Calculated properties

Ta3B4 in Immm ((001) top surface, current in that plane and perpendicular to [100], single crystal with fully diffuse surfaces) was studied in r2SCAN + a Boltzmann size-effect model (remark: not checked against measurements; its bulk resistivity comes from a calculation that missed its lab check), where its line resistivity at 295 K (5 nm CD, aspect ratio 1) equals 35.7 μΩ cm, its line resistivity at 295 K (10 nm CD, aspect ratio 1) equals 22.6 μΩ cm and its line resistivity at 295 K (20 nm CD, aspect ratio 1) equals 16.0 μΩ cm.
Within r2SCAN + a Boltzmann size-effect model, Nb5B6 in Cmmm ((111) top surface, current in that plane and perpendicular to [10-1], single crystal with fully diffuse surfaces, with the a axis shorter than b) (remark: not checked against measurements; its bulk resistivity comes from a calculation that missed its lab check) is found to have a line resistivity at 295 K (5 nm CD, aspect ratio 1) of 33.4 μΩ cm, a line resistivity at 295 K (10 nm CD, aspect ratio 1) of 22.7 μΩ cm and a line resistivity at 295 K (20 nm CD, aspect ratio 1) of 17.2 μΩ cm.